Simulation summary

formula  space group  theory  result
Rb3As2Br6Cl3  P-3m1  r²SCAN+rVV10  electron mass (in the ab plane) 0.33 m_e; electron mass (along c) 0.45 m_e
CuGaI3Br  P1  r²SCAN+rVV10  electron mass (at 5° from [1−10]) 0.64 m_e; electron mass (at 6° from [110]) 0.84 m_e; electron mass (normal to the ab plane) 1.5 m_e
Na2SrMnI6  R3  r²SCAN+U+rVV10  electron mass (in the ab plane) 3.5 m_e; electron mass (along c) 8.9 m_e
Cs3Na3MgBr8  R-3m  r²SCAN+rVV10  electron mass (in the ab plane) 0.42 m_e; electron mass (along c) 0.43 m_e
ZrSnO4  C2/c  DFT-r2SCAN  electron mass (at 2° from c) 0.47 m_e; electron mass (at 2° from the normal to the bc plane) 0.73 m_e; electron mass (along b) 2.3 m_e
Zn2MnCl6  C2/c  r²SCAN+U+rVV10  electron mass (at 9° from the normal to the bc plane) 0.42 m_e; electron mass (along b) 0.53 m_e; electron mass (at 9° from c) 0.60 m_e
C9H11Cl3N2O5  P-1  r²SCAN+rVV10  electron mass (at 10° from b) 12 m_e
Rh(Se2O5)(SeO4)  Cc  DFT-r2SCAN  electron mass (at 3° from c) 6.1 m_e; electron mass (along b) 9.0 m_e; electron mass (at 3° from the normal to the bc plane) 20 m_e
YFeCrO5  P21/c  r²SCAN+U  electron mass (at 2° from [101]) 2.0 m_e; electron mass (along b) 3.5 m_e; electron mass (at 24° from [10−1]) 6.6 m_e
Ga2P3O9F3  P63/m  DFT-r2SCAN  electron mass (in the ab plane) 0.59 m_e; electron mass (along c) 0.51 m_e
SrH2Cl2  C2/m  r²SCAN+rVV10  electron mass (along b) 0.88 m_e; electron mass (at 5° from a) 1.4 m_e; electron mass (at 5° from the normal to the ab plane) 3.7 m_e
BaSbO2Cl  Cmcm  DFT-r2SCAN  electron mass (along c) 0.53 m_e; electron mass (along a) 1.1 m_e; electron mass (along b) 2.1 m_e
NaPbYF6  P42nm  DFT-r2SCAN  electron mass (in the ab plane) 1.2 m_e; electron mass (along c) 4.2 m_e
Tl2CdFeCl6  P4mm  r²SCAN+U+rVV10  electron mass (in the ab plane) 0.35 m_e; electron mass (along c) 0.38 m_e
Cu2HgSiTe3Se  Cm  r²SCAN+rVV10  electron mass (along b) 0.12 m_e; electron mass (along a) 0.13 m_e; electron mass (normal to the ab plane) 0.30 m_e
Rb3N2F9  P321  r²SCAN+rVV10  electron mass (in the ab plane) 2.4 m_e; electron mass (along c) 5.1 m_e
CrGa3  P42/mnm  DFT-r2SCAN  electron mass (in the ab plane) 0.55 m_e; electron mass (along c) 0.52 m_e
KCeZnTe3  Cmcm  r²SCAN+rVV10  electron mass (along a) 8.6 m_e; electron mass (along c) 22 m_e
Tl2FeCrF6  I4/mmm  r²SCAN+U  electron mass (in the ab plane) 0.41 m_e; electron mass (along c) 0.75 m_e
Fe3OF5  Pm  r²SCAN+U  electron mass (along b) 17 m_e; electron mass (along a) 48 m_e
NH4CuWSe4  P1  r²SCAN+rVV10  electron mass (at 23° from the normal to the bc plane) 1.7 m_e; electron mass (at 15° from the normal to the ab plane) 2.2 m_e; electron mass (at 18° from b) 2.8 m_e
Rb3Tl3AgCl8  C2/m  r²SCAN+rVV10  electron mass (along b) 24 m_e
RbLiZnH4  P21/m  DFT-r2SCAN  electron mass (at 14° from c) 0.77 m_e; electron mass (along b) 0.82 m_e; electron mass (at 14° from the normal to the bc plane) 1.3 m_e
Cs2KTlO3  C2/m  r²SCAN+rVV10  electron mass (at 8° from [101]) 0.46 m_e; electron mass (along b) 0.51 m_e; electron mass (along [10−1]) 0.64 m_e